At the PBEsol on r2SCAN+rVV10 geometries level, a Pbcn HfO₂ (100) slab in vacuum (6 cation layers) (indexed with a = 4.9 Å, b = 5.7 Å, c = 5.2 Å, clean slab biaxially strained by -3%) (remark: not checked against measurements; it may have no barrier to the lower form; only metastable) shows a surface energy per unit area (mean of both faces, relative to the equally strained crystal) of 2.1 J/m², an energy relative to the unstrained bulk monoclinic (P21/c) phase of 765.5 meV per cation and a magnitude of the vacuum-level step across the film of 0.25 eV.